Compound  Symmetry  System  Theory  Bader charge of N (ground state) [e]
monoclinic HfO2  P21/c  N on O's site next to interstitial Cu, charge 0, on the O site with 4 Hf at 2.14 to 2.25 Å, atom: N with 1 Cu at 1.92 Å and 4 Hf at 2.16 to 2.27 Å, part of the defect  r2SCAN  -1.66